Calculated properties

At the PBE level, the L10 FePt(110) surface in P4/mmm, No. 123 (thickness t = 9.5 Å) (remark: doubtful) shows a spin polarization near the Fermi level of -48.56 %. At the PBE level, Y$_2$Ni$_2$BiSb in R3m, No. 160 shows an atomic volume of 22.1 Å^3/atom.